Simulation summary

a mean-field microkinetic model on optB88-vdW//rev-vdW-DF2 (worse than guessing on published processes) predicts that thermal ALD of Rh on Rh(211) from [RhCl(PF3)2]2, then H2O (doses: 10 Pa for 2 s then 100 Pa for 10 s, with 5 s purges) (remark: this model missed its lab check; every site acts as a step edge in the model; saturation is unsure, as dense layers rebuild the surface; no growth of Rh, with solid RhO2 favoured; that may be false, as this functional puts deposition too far uphill; not yet steady) has a net Rh atom uptake per ALD cycle at 100 °C of 0.12 atoms/nm².